Computed values

monoclinic In<sub>14</sub>Ba<sub>13</sub>OSe<sub>12</sub> (010) in Cm by the study of adsorption in HSE06 (starting from r²SCAN+rVV10's structures) (remark: on one of two sides that nearly tie) => energy of hydrogen adsorption with the Heyd–Scuseria–Ernzerhof (HSE06) functional 0.58 eV
rhombohedral Be<sub>3</sub>Hf<sub>2</sub>Ca in R-3m by r2SCAN => formation enthalpy -0.02 eV atom⁻¹
tetragonal TaTe<sub>4</sub> in P4/ncc by r2SCAN => B<sub>0</sub> 38 GPa
SrCo2O4 in Pnma by r2SCAN => B<sub>0</sub> 195 GPa
trigonal Ga<sub>3</sub>Rh<sub>2</sub>Mn in P-3m1 by r2SCAN => calculated bandgap energy 0.00 eV
tetragonal Ga<sub>2</sub>ZnSiAs<sub>4</sub> in P-42m by r2SCAN => total magnetic moment per atom 0.00 μB per atom
cassiterite (SnO<sub>2</sub>) by r2SCAN => shear modulus 99 GPa, Young's modulus E 255 GPa; vs experiment: shear modulus 101.8 GPa (cassiterite (rutile structure), 298 K, isotropic average), Young's modulus 263 GPa (298 K)
rhombohedral La<sub>2</sub>C in R-3m by r²SCAN+rVV10 => calculated bandgap energy 0.00 eV
tetragonal V<sub>2</sub>Sb in I4/mmm, treated as non-magnetic by r2SCAN => formation enthalpy -0.18 eV atom⁻¹
orthorhombic PbNi<sub>2</sub>Pr<sub>2</sub> in Cmmm by r2SCAN => V/N 23.0 A^3/atom
monoclinic Au<sub>4</sub>Ag<sub>2</sub>Pt<sub>3</sub> in C2/m by r²SCAN+rVV10 => total magnetic moment per atom 0.00 μB per atom
gamma-CuTi in P4/nmm by r2SCAN => density 6.56 g/cm³, formation energy ΔE<sub>cp</sub> relative to the most competing phases -10 meV per atom, cohesive energy of the solid 4.43 eV atom⁻¹, electronic density of states at the Fermi level N(E<sub>F</sub>) 0.58 per eV per atom; vs experiment: CuTi (amorphous): density 6.25 g/cm³